Computed values

Au8In (C2/m) was studied in HSE06 hybrid DFT (remark: doubtful), where its DOS near E_F (about ±0.2 eV) equals 0.246 states/eV per atom.
A neutral H interstitial in La6Sn2Te3S (P-1) (36-atom cell, from the pure elements) was studied in r2SCAN meta-GGA, where its energy of formation equals -0.30 eV.
Within PET-OMAD-S (machine-learned potential), the (11-20) surface of Ti4RuAlN2 (P-6m2) (4.4 Å film) is found to have a specific surface energy of 2.53 J/m^2.
Within r2SCAN meta-GGA, Bi substituting for Sn in Cu2CdSnS2Se2 (Fmm2) (1 in 4) (remark: doubtful: the moment doesn't fit the electron count, so bands are partly filled on this k-mesh) is found to have a total spin moment per cell of 0.864 μ_B and a maximum spin magnetic moment on a single atom of 0.088 μ_B.
Within SCAN+rVV10, a neutral Y-on-Sn antisite in hexagonal La3Y2Sn3 (P63/mcm) (32-atom host supercell) is found to have a DOS near E_F (about ±0.4 eV) of 0.942 states/eV per atom.
Within PBEsol+SOC, TlFeBr3 (Pnma) is found to have a net magnetization of 0.80 Bohr magnetons per atom.
Within HSE12, tetragonal Ti2Ni2CuAl5(100) (P4/mbm) (13.0 Å thick film) is found to have a theoretical E_g of 0.00 eV.
Within r2SCAN meta-GGA, Rh4Ni (I4/m) is found to have a formation energy per atom of 0.04 eV/atom.
Within optB88-vdW, a neutral Ni-on-Sc antisite in cubic ScIrNiIn (F-43m) (32-atom cell, μ_i = μ_i(pure element)) (remark: doubtful: it includes the strain energy of another functional's geometry) is found to have an energy of formation of 2.27 eV.
A neutral Pt vacancy (site 2 of 5) in Pt5S4Se5Te (P3m1) (45-atom cell, from the pure elements) was studied in optB88-vdW (remark: doubtful: it includes the strain energy of another functional's geometry), where its energy of formation equals 3.15 eV.
monoclinic Sr6S5Se (C2/m) was studied in r2SCAN meta-GGA, where its hole effective mass m_h* harmonically averaged over directions equals 0.547 m₀.
monoclinic Hf4TiVN4 (Cm) was studied in r2SCAN meta-GGA, where its mean Ti–neighbor distance (3 nearest neighbors) equals 2.039 Å and its mean V–neighbor distance (3 nearest neighbors) equals 2.022 Å.
monoclinic Sr5Ca2(010) (C2/m) (8.7 Å thick film) was studied in GGA-PBEsol, where its DOS near E_F (about ±0.2 eV) equals 1.255 states/eV per atom.
tetragonal Zr5Zn(110) (P4/mmm) (8.9 Å thick film) was studied in r2SCAN meta-GGA, where its electron work function equals 3.98 eV.
Within GGA-PBEsol, a neutral vacant P site (site 1 of 6) in monoclinic TaNb7As2P6 (Cm) (32-atom cell, μ_i = μ_i(pure element)) is found to have an energy of formation of 4.55 eV.
The (10-10) surface of LaPdAg2In4 (R-3m) (5.4 Å film) was studied in GGA-PBEsol, where its electron work function equals 3.87 eV.
Within HISS, Nb substituting for Zr in a sheet of ZrTiI4 (1 in 6) (remark: doubtful) is found to have a conduction band minimum below the vacuum level of 3.41 eV.
Within r2SCAN meta-GGA, a Si-on-C substitution (next to 6 Ti) in rhombohedral Zr2WTi2C5 (R-3m) (substituted fraction x = 1/20) is found to have an a of 3.199 Å, a c-axis length of 39.13 Å, a mean dopant-site bond length (CN = 6) of 2.365 Å and a relative variation of the volume per atom of 2.451 %.
An Ag-on-Rh substitution in tetragonal Ir2RhGa4 (I4/mmm) (substituted fraction x = 1/4) was studied in GGA-PBEsol, where its ΔE_sub equals 1.86 eV.
A Ge-on-Si substitution (site 8 of 10) in triclinic SnSi5 (P1) (substituted fraction x = 1/30) was studied in HISS, where its theoretical max. energy gap near E_F equals 0.912 eV and its theoretical HOMO-LUMO gap equals 0.912 eV.
A 2D form of trigonal Ca2In2S5 (P-3m1) (2 ML) was studied in mTASK, where its conduction band minimum below the vacuum level equals 3.69 eV.
Within PET-OMAD-S (machine-learned potential), a neutral vacant Ir site in trigonal Zr3Ir2RhAl3 (P31m) (27-atom cell, μ_i = μ_i(pure element)) is found to have an energy of formation of 2.69 eV.
A neutral vacant O site (site 6 of 12) in triclinic PbBi3Fe3TiO12 (P1) (40-atom host supercell) was studied in r2SCAN meta-GGA (remark: not the ground state; doubtful: the result may have an error that comes from the set-up or the analysis), where its average outward relaxation of the first-neighbor shell around the defect equals 0.224 Å.
Within r2SCAN meta-GGA, TaMn2Co3 (Cmmm) is found to have a net magnetization of 1.67 Bohr magnetons per atom.